## Hf4CN (I41md), (100) surface, 11.3 Å film
r²SCAN results
theoretical VBM–CBM gap: 0.00 eV

## rhombohedral HfTa2NbC4 (R3m)
HISS results
theoretical VBM–CBM gap: 0.00 eV

## orthorhombic Sr2Sn2Bi (Cmmm)
PBEsol results
theoretical VBM–CBM gap: 0.00 eV

## tetragonal HfTiMnRh (P4mm)
r²SCAN+rVV10 results
theoretical VBM–CBM gap: 0.00 eV

## cubic CuZnAs (110) (F-43m), film 4.1 angstroms in thickness
PBEsol results
remark: doubtful: the gap is so narrow that the bands may be crossed or inverted
theoretical VBM–CBM gap: 0.12 eV

## tetragonal CaMgIn (100) (P4/nmm), film 17.8 angstroms in thickness
HSE06 results
theoretical VBM–CBM gap: 0.00 eV

## Pt2AuCu5 (I4/mmm)
PBEsol results
theoretical VBM–CBM gap: 0.00 eV

## orthorhombic NbSn (001) (Cmcm), film 4.4 angstroms in thickness
r²SCAN results
theoretical VBM–CBM gap: 0.00 eV

## tetragonal YMn2Ge2 (100) (I4/mmm), film 7.8 angstroms in thickness
PBEsol results
theoretical VBM–CBM gap: 0.00 eV

## tetragonal CrPd4Au4 (100) (I4/mmm), film 8.4 angstroms in thickness
HSEsol results
remark: not the ground state
theoretical VBM–CBM gap: 0.00 eV

## cubic PdAgZn2 (110) (Fm-3m), film 8.7 angstroms in thickness
PBEsol results
theoretical VBM–CBM gap: 0.00 eV

## orthorhombic La2Cu2Ga (100) (Immm), film 8.6 angstroms in thickness
HSE06 results
theoretical VBM–CBM gap: 0.00 eV

## tetragonal SrCd2Ge2 (100) (I4/mmm), film 4.5 angstroms in thickness
rev-vdW-DF2 results
theoretical VBM–CBM gap: 0.00 eV

## SrZn2As2, thin (100)-oriented layer, roughly 8 angstroms thick, using the ordered phase's crystallographic axes, outermost arsenic atoms replaced by bismuth
PBEsol results
theoretical VBM–CBM gap: 0.00 eV

## orthorhombic Cu2GaAlS4 (Fmm2)
HSE06 results
theoretical VBM–CBM gap: 2.23 eV

## CaPbO3 (Pnma), (100) surface, 5.9 Å film
HISS results
theoretical VBM–CBM gap: 2.84 eV